First-principles data

Q: What does RPBE give for a single platinum atom on the (211) face of molybdenum (remark: the same calculation in r2SCAN+rVV10 missed its lab check on barriers)?
A: The lowest hopping diffusion barrier is 0.326 eV, the second-lowest directional hopping barrier for surface diffusion is 0.915 eV and the activation energy for adatom exchange with a surface atom is 1.360 eV.

Q: What does HSE06 ΔSCF on r2SCAN+rVV10 geometries give for a Si atom (in H2ISi; bonded to 2 H and I, and to O of the surface) of reacted SiH2I2 (split into H2ISi (on O) and I (on In)) on pristine bixbyite-type In2O3(111) (coverage 0.56 per nm²) (remark: its lab check passed, but had no case like this; other products may be lower)?
A: The Si 2p3/2 binding energy (referenced to the vacuum level of the adsorbate-free surface, calibrated to one measured line) is 107.50 eV.

Task: estimate the RPBE result for Ga diffusion along the (11-21)[1-100] symmetric tilt grain boundary in hcp Ru (remark: the same calculation in r2SCAN missed its lab check).
Answer: diffusion activation energy along [1-100], including any defect formation 2.94 eV, diffusion activation energy along [11-2-6], including any defect formation 2.97 eV, activation energy in the easiest direction minus the bulk value -1.41 eV and segregation-corrected activation energy difference, Qgb + E_seg − Q_bulk (easiest direction) -1.99 eV

Q: What does LAK on r2SCAN geometries give for an O atom (bonded to 1 Ga and 2 Zn; 2.82 Å from the defect) at an O vacancy holding one H (charge -1; as H on metal; the missing O was bonded to 3 Ga; nearest metals Ga at 1.5 Å, Ga at 1.9 Å, Ga at 2.0 Å, Zn at 2.5 Å and Zn at 3.4 Å) in amorphous gallium zinc oxide with an atomic Ga:Zn ratio of 1:2 (remark: such values missed their lab check; a learned potential made the glass; it may ionize in a larger cell; metals trap two of the electrons, and in HSE06 such forms are almost never as stable as charge +1)?
A: The ¹⁷O quadrupolar coupling constant C_Q is 3.83 MHz.

Task: estimate the r2SCAN on HSE06 geometries result for a defect pair of tantalum at the hafnium position and calcium at the hafnium position (Ta_Hf–Ca_Hf) in monoclinic HfO2 (charge -2, spin 1/2, about C1 symmetry, nucleus: Ta with 7 O at 1.96 to 2.26 Å, part of the defect and with the most spin).
Answer: integrated spin magnetization in the atom's Voronoi volume 0.625 electrons

Q: What does HSE06 on r2SCAN+rVV10 geometries give for layered hexagonal (held flat) AlN with Li on 8.33% of the cation sites and V on 8.33% of the cation sites (stress-free, one quasi-random Al40Li4V4N48 cell) (remark: this method missed its lab check)?
A: The calculated band gap (counting any defect levels) is 0.78 eV.

Task: estimate the RPBE//r2SCAN+rVV10 result for the reaction O-GaMe2* + N2O → O-GaMe(OMe)* + N2 (oxidant's insertion; following O-H* + GaMe3 → O-GaMe2* + CH4; the grafted Ga is bonded to one O and one OH of the surface) on α-cristobalite SiO2(101) surface with 4.9 single silanol groups/nm² (1.63 nm² cell) (remark: not checked against measurements).
Answer: ΔE‡ relative to the adsorbed reactants 2.08 eV, ΔE‡ relative to separated reactants 2.17 eV, ΔE‡_rev (adsorbed products → TS) 4.55 eV and overall activation energy (maximum energy increase from any state to any later state, including desorption) 2.17 eV

Q: What does RPBE//r2SCAN+rVV10 give for the reaction O-Sn(NMe2)3* + O3 → O-Sn(NMe2)2(NMeCH2-OOOH)* (oxidant's insertion; following O-H* + Sn(NMe2)4 → O-Sn(NMe2)3* + HNMe2; the grafted Sn is bonded to one O and one OH of the surface) on hydroxylated rutile SnO2(110) with 4.7 terminal OH and 4.7 bridging OH per nm² (1.29 nm² cell) (remark: not checked against measurements; an electron probably moves on adsorption; sensitive to the slab's thickness; the starting surface has a lower form; the surface has already gained unpaired spins)?
A: The adsorption energy prior to reaction, negative for binding is -0.16 eV.